Simulation summary

[PBEsol] In8GaSn6 [R-3, rhombohedral], Cd atom occupying an In lattice site (13-fold site), 1 in 16: lattice parameter a = 8.339 Å, cell parameter along the c axis = 19.24 Å, average distance from the impurity site to the 13 nearest atoms = 3.362 Å, change in cell volume per atom = -0.794 %
[HSE06] ScPd4Au3 (100) surface [I4/mmm, tetragonal], 8.2 Å film: calculated band-gap energy = 0.00 eV